DFT results

## PdCo3SiGe3 (No. 8), -2.4% biaxial (100) strain at constant perpendicular cell length
HISS results
density of states within about 0.2 eV of the Fermi energy: 0.202 states/eV per atom
strain energy: 20.12 meV atom⁻¹
mean in-plane stress σ_∥ (positive = tensile): -11.08 GPa